First-principles data

We ran RPBE//rev-vdW-DF2 on a layer of Mo(ads) on Si-terminated hex-MoSi2(10-11) (surface cell area 1.07 nm²) (remark: not checked against measurements) and found that its average formation energy per adsorbate at a coverage of 0.9 nm⁻², relative to bulk Mo is 0.89 eV. We ran r²SCAN+rVV10 on a 6-atom Sn cluster on graphene (lowest flat-lying form) and found that its shortest Sn-Sn internuclear distance in the cluster is 2.72 Å, its nearest-neighbor distance to a surface C atom is 3.59 Å, its cluster charge by Bader (QTAIM) partitioning is 0.11 e, its sum of the Hirshfeld spin moments of the cluster atoms is 0.0 μB and its cluster–substrate binding energy excluding the relaxation of the detached cluster (positive = bound) is 0.95 eV. When the Rh(111)/double-layer graphene coincidence interface containing O (most stable site, one solute atom per 0.81 nm², matched at 13:16 surface cells, rotated by 13.9°, graphene strained by -1.6% and -1.6%) is calculated with r²SCAN+rVV10 (remark: an idealized interface, with no sites tried inside the graphene), the smallest O-Rh spacing around the O solute is 1.95 Å, the smallest O-C spacing around the O solute is 2.46 Å, the atoms-in-molecules (AIM) charge of the O solute atom is -0.84 e and the site volume of the O solute from Voronoi tessellation is 12.6 Å3. When interstitial H (H_i) in 4H-SiC (4H structure, net charge +1) is calculated with hybrid DFT (HSE06), the dNN(H–C) is 1.12 Å, the dNN(H–Si) is 1.77 Å, the separation of hydrogen from its 2nd nearest neighbouring carbon atom is 2.05 Å, the distance from H to each of its 2nd to 3rd closest Si neighbors is 2.07 Å and the hydrogen–carbon separation for the 3rd to 4th closest neighbouring carbon atoms is 2.36 Å. We ran harmonic transition-state theory on RPBE//rev-vdW-DF2 on the reaction H2* + I* → HI* + H* on Al-terminated θ-CuAl2(001) (remark: only an estimate, as no saddle converged) and found that its base-10 logarithm of the per-site forward rate constant in s⁻¹ at 200 °C and unit coverages is -3.1, its base-10 logarithm of the per-site forward rate constant in s⁻¹ at 300 °C and unit coverages is -0.7, its base-10 logarithm of the per-site forward rate constant in s⁻¹ at 400 °C and unit coverages is 0.9 and its log10 of the reverse rate coefficient in s⁻¹ per surface site at 300 °C, for unit coverages of the reacting species is 13.1. We ran r²SCAN-D4//ωB97X-D3(BJ) on the gas-phase dissociation Ir(MeCp)(cod) → Ir(MeCp) + cod (cod: 1,5-cyclooctadiene) (remark: not checked against measurements) and found that its energy required to break the bond at T = 0 K is 5.29 eV. We ran PBE0-D3(BJ)//ωB97X-D3(BJ) on the gas-phase dissociation Si(allyl)F3 → SiF3 + allyl (remark: not checked against measurements) and found that its energy required to break the bond at T = 0 K is 3.42 eV. We ran rev-vdW-DF2 on the reaction Al(C2H5)(Cp)* → Al(Cp)* + C2H5* on Al/Ni-terminated NiAl(110) (remark: this method puts whole depositions too far uphill) and found that its ΔE of reaction with adsorbates at infinite separation is -0.05 eV.